Simulation summary

PtRh2 (I4/mmm); PBEsol; N(E) within ~0.2 eV of E_F: 1.517 states/eV per atom; Fermi velocity averaged over the Fermi surface: 4.410 10⁵ m/s
Cu2La3Sn2 (Immm), (100) surface, 4.4 Å thick layer; r2SCAN+D3(BJ)-ATM; N(E) within ~0.2 eV of E_F: 0.616 states/eV per atom; spin polarisation near the Fermi level: 45.13 %; maximum spin magnetic moment on a single atom: 0.076 μ_B
LaRu (P63/mmc), (11-20) surface, 4.9 Å film; PBEsol; N(E) within ~0.2 eV of E_F: 0.817 states/eV per atom
RhPt4, (110) film, about 9 Å thick ({210} on the underlying cubic axes); r2SCAN; N(E) within ~0.2 eV of E_F: 1.568 states/eV per atom
YRu2GeSi (I4mm), (100) surface, 4.2 Å film; r2SCAN; N(E) within ~0.2 eV of E_F: 0.832 states/eV per atom
CoRuSi2Ti2 (Pmn2_1), (100) surface, 7.6 Å thick layer; HSE06; N(E) within ~0.2 eV of E_F: 0.449 states/eV per atom
AsMnMo, thin (110)-oriented layer, thickness: approx. 8 Å, indexing: ordered cell, substitution: Fe for outermost Mn; HSE06; N(E) within ~0.2 eV of E_F: 0.344 states/eV per atom
Co2CsP2 (I4/mmm); LDA; N(E) within ~0.2 eV of E_F: 0.447 states/eV per atom